Task: estimate the r²SCAN+rVV10 result for a cubic RuAl (110)/hexagonal SrP (10-10) junction (remark: this method failed a lab check: work of separation).
Answer: separation work 2.42 J/m^2

Q: What does r²SCAN+rVV10 give for R-3m Bi2GeTe4(0001) on P63mc AlN(11-20)?
A: The separation work is 0.45 J/m^2, the minimum interfacial distance is 2.88 angstrom and the interface dipole barrier is -0.43 eV.

Q: What does r²SCAN+rVV10 give for a hexagonal LaZn5 (10-10)/orthorhombic BaTiO3 (100) junction (remark: this method failed a lab check: work of separation)?
A: The separation work is 2.23 J/m^2.

Q: What does r²SCAN+rVV10 give for a cubic ZrN (100)/tetragonal Zn3P2 (001) junction (remark: this method failed a lab check: work of separation)?
A: The separation work is 1.16 J/m^2.

Q: What does r²SCAN+rVV10 give for a hexagonal Ru (10-10)/tetragonal PbF4 (001) junction (remark: this method failed a lab check: work of separation)?
A: The separation work is 3.52 J/m^2.

Q: What does r²SCAN+rVV10 give for a tetragonal SnO2 (110)/orthorhombic AlO2H (100) junction?
A: The separation work is 0.93 J/m^2, the minimum interfacial distance is 1.49 angstrom and the interface dipole barrier is 1.35 eV.

Q: What does r²SCAN+rVV10 give for an orthorhombic ZnGeN2 (010)/orthorhombic GeSe (001) junction?
A: The separation work is 0.75 J/m^2, the minimum interfacial distance is 1.88 angstrom and the interface dipole barrier is 0.48 eV.

Q: What does r²SCAN+rVV10 give for a spinel MgSc2S4 (110)/cubic CdSe (110) junction?
A: The separation work is 0.61 J/m^2, the minimum interfacial distance is 2.57 angstrom and the interface dipole barrier is -0.14 eV.